Computed values

According to DFT (r2SCAN), an O atom (bonded to 1 In, 1 Ga and 2 Zn; 2.56 Å from the defect) at an O vacancy (charge +2; the missing O was bonded to 2 Ga and 2 Zn; nearest metals Zn at 1.8 Å, Zn at 2.5 Å, Ga at 2.5 Å, Ga at 2.6 Å and Zn at 3.5 Å) in low-density a-InGaZnO4 (ρ = 5.24 g/cm³) (remark: not checked against measurements; a learned potential made the glass; includes a lasting rearrangement of the glass; without the cell's charged background, about 0.2 eV higher per unit of positive charge; with the core hole its sign may differ) has an initial-state O 1s core-level binding energy shift relative to the O average in the defect-free film of 0.13 eV and an initial-state ΔBE(O 1s) vs. the same atom without the defect of 0.23 eV.